Calculated properties

According to DFT (r2SCAN), cubic ZrNiCu₄ [#216] has an electron-phonon coupling constant λ of 0.168 and an electronic mean free path ℓ at 300 K of 12.25 nm.
According to DFT-PBEsol, CaTaO3 [R3c] (remark: without LO-TO splitting) has a highest phonon wavenumber at q = 0 (without LO–TO splitting) of 742 1/cm.